DFT results

| crystal | space group | case | method | remark | result |
|---|---|---|---|---|---|
| AuAg2GeSe4 | I-4 | - | OFR2 | - | density of states N(E) averaged over approximately E<sub>F</sub> ± 0.4 eV 0.513 states/eV per atom |
| AlAu<sub>2</sub>Hf | Fm-3m | Au-site Zn (Zn<sub>Au</sub>), 1 out of 16 | LDA | - | density of states N(E) averaged over approximately E<sub>F</sub> ± 0.4 eV 0.329 states/eV per atom |
| Au<sub>2</sub>Cu<sub>2</sub>In<sub>5</sub>Sn<sub>3</sub> | Fmm2 | - | HSE12s | - | density of states N(E) averaged over approximately E<sub>F</sub> ± 0.4 eV 0.295 states/eV per atom; alloy formation enthalpy from the I-42m parent compounds Au<sub>4</sub>In<sub>5</sub>Sn<sub>3</sub> and Cu<sub>4</sub>In<sub>5</sub>Sn<sub>3</sub> 5.512 meV/atom |
| FeGe<sub>3</sub>Ir<sub>4</sub>La<sub>2</sub> | P-4m2 | neutral Ar interstitial defect (Ar<sub>i</sub>), 30 atoms per supercell | PBEsol | not the ground state | density of states N(E) averaged over approximately E<sub>F</sub> ± 0.4 eV 0.562 states/eV per atom; spin polarisation near the Fermi level -7.28 %; M<sub>tot</sub> per cell 6.016 μ_B; maximum site-projected spin moment 2.612 μ_B |
| Mo<sub>10</sub>PSi<sub>5</sub> | C2 | neutral Mo on the Si site (Mo<sub>Si</sub>) (next to 10 Mo), 32 atoms per supercell | BEEF-vdW | - | density of states N(E) averaged over approximately E<sub>F</sub> ± 0.4 eV 0.699 states/eV per atom |
| Te<sub>4</sub>Ti<sub>5</sub> | I4/m | Te-site Br (Br<sub>Te</sub>), 1 out of 12 | HSE06 | - | density of states N(E) averaged over approximately E<sub>F</sub> ± 0.4 eV 0.574 states/eV per atom |
| half-Heusler MgCuSb | F-43m | - | SCAN | - | density of states N(E) averaged over approximately E<sub>F</sub> ± 0.4 eV 0.131 states/eV per atom |
| CaMg2Rh | Pnma | neutral Ca vacancy, 32-atom cell | SCAN+rVV10 | - | density of states N(E) averaged over approximately E<sub>F</sub> ± 0.4 eV 0.432 states/eV per atom |